Calculated properties

FeBa2F6 in I4/mmm, NM calculation | vdW-DF-cx (remark: doubtful: it includes the strain energy of another functional's geometry) | relative energy vs. the run started from ferromagnetic order 1352 meV per Fe atom
CuNbO3 in C2/m | DFT (r2SCAN) | bulk elastic modulus 55 GPa
γ′-trinickel aluminide in Pm-3m | EAM (force field) | V/N 11.0 Å³ per atom
Mn3GeSn2 in P6/mmm, AFM, alternating (0001) planes | TPSS | calculated energy gap 0.00 eV
Co3B2 in P4/mbm, under an applied pressure of 6 GPa | DFT-PBEsol | unit-cell edge length a 5.115 angstrom | unit cell dimension c 3.022 angstrom | density 8.332 g/cm^3 | ⟨d_NN⟩ 1.976 angstrom | avg. 1NN shell distance (Co site) 2.108 angstrom
zirconium disulfide, two-dimensional structure, lattice fixed to that of SnS2 | DFT (LDA) | calculated minimum direct energy gap 1.578 eV
V2TaC2 in R-3m, biaxial ε_∥ = +1.6%, (11-20) plane | BEEF-vdW | N(E) within ~0.2 eV of E_F 0.575 states/eV per atom
PtIn2CuO6 in R3 | MACE-MPA-0 (machine-learned potential) | C44 31.59 GPa | ν (Hill average) 0.384 | speed of sound (longitudinal, polycrystalline) 4.914 km/s | polycrystalline shear wave velocity 2.133 km/s | Debye temperature (elastic) 313.1 K
AlScGa2O6 in C2/m, lattice fixed to that of Lu2ScAlO6 | vdW-DF2 | harmonic average of the effective mass of holes over crystal directions 0.856 m0
Ni2PdCuIn2 in P3m1 | DFT-PBEsol | V/N 14.4 Å³ per atom
MgTe2O5 in C2/c | MS1 | formation energy from the elements -1.57 eV atom⁻¹
Mo4Ta3 in I4/mmm | PET-OMat-S (machine-learned potential) | lowest optical phonon frequency at Γ (imaginary shown as negative) 65.16 cm⁻¹
HfTi2CrN4 in Cmmm | WC | total magnetic moment per atom 0.13 μB per atom
AlHfZr4N6 in C2/m, biaxial ε_∥ = -0.5%, (001) plane | r2SCAN+SOC | N(E) within ~0.4 eV of E_F 0.255 states/eV per atom
Ga4N2PAs in P3m1, P3m1 order with 30% unlike pairs | PET-OMat-S (machine-learned potential) | formation energy from the elements -0.15 eV atom⁻¹
titanium carbide in P63/mmc | WC | formation energy from the elements -0.46 eV atom⁻¹; vs expt.: TiC (Fm-3m): formation enthalpy -184.5 kJ/mol (298 K)
Al6NbTi in Cmmm | DFT-PBEsol | lowest optical phonon frequency at Γ (imaginary shown as negative) 129.2 cm⁻¹
ZrBaN2 in R-3m, biaxial ε_∥ = -1.6%, (10-10) plane | DFT (r2SCAN) | V/N 15.6 Å³ per atom
alpha-niobium dioxide in I41/a, biaxial ε_∥ = +0.5%, (001) plane | DFT (r2SCAN) | strain-induced change in total energy 0.679 meV per atom | average of the two in-plane principal stresses (tension taken as positive) 1.849 GPa
FeCrSr4O6 in C2/m, [001] axis strained uniaxially by +0.8% | hybrid DFT (HSE06) | calculated energy gap 1.82 eV
Al6Cu3Co in P3m1 | PET-OMat-S (machine-learned potential) | V/N 14.5 Å³ per atom
RhCoBaP2 in I-4m2 | PET-OMat-S (machine-learned potential) (remark: without LO-TO splitting) | ω_max(Γ) 367 cm⁻¹
ZrTeS4 in P2/m | r2SCAN+rVV10 (remark: doubtful: it includes the strain energy of another functional's geometry) | formation energy from the elements -0.92 eV atom⁻¹
MnFe4Co2Pd in P42/mmc | DFT-PBEsol | V/N 11.7 Å³ per atom
GdPd2Al3 in P6/mmm | hybrid DFT (HSE06) | total magnetic moment per atom 1.19 μB per atom
HfCa6S8 in Fm-3m | OFR2 | electron effective mass m* 0.58 m0
PbPd6Sb in C2/m, ordered C2/m structure | DFT (r2SCAN) | density 12.08 g/cm^3 | ⟨d_NN⟩ 2.828 angstrom | unit-cell edge length a 11.45 angstrom | unit-cell edge length b 8.102 angstrom | unit cell dimension c 9.060 angstrom | interaxial angle β in the conventional cell 108.4 °
Al2Cu4NbTi in P4/mmm, biaxial ε_∥ = -1%, (001) plane | DFT-PBEsol (remark: doubtful) | total magnetic moment per atom 0.07 μB per atom
silver tantalate in C2/m, under an applied pressure of 3 GPa | SCAN | electron effective mass m* 0.51 m0
Mo2SSe3 in Pmn21 | GFN1-xTB (tight binding) (remark: doubtful: it relaxed to a cell whose proportions differ from the given one's by over 8%) | ΔE vs. P21/m order -7.044 meV per atom
Y4AsSb2Se in P2/m | DFT (r2SCAN) | bulk elastic modulus 72 GPa
Pb4Na2Rb2SbAs3 in Cm, biaxial ε_∥ = +1%, (001) plane | hybrid DFT (HSE06) | unit-cell edge length a 25.80 angstrom | unit-cell edge length b 4.400 angstrom | unit cell dimension c 7.502 angstrom | density 5.683 g/cm^3 | ⟨d_NN⟩ 2.963 angstrom | minimum first-shell distance around Pb 2.800 angstrom